MgHg₁₂Cd₁₁O₂₄ [#12] by r2SCANh → computed energy band gap 1.88 eV
wurtzite cadmium sulfide [#186] by r2SCAN → computed energy band gap 1.63 eV [observed: band gap = 2.4 eV (bulk)]
Ca₁₆CuSi₇O₃₂ [#1] by HSE06 → computed energy band gap 1.92 eV
RaNbO₂N [#123] by r2SCAN+rVV10 → computed energy band gap 0.25 eV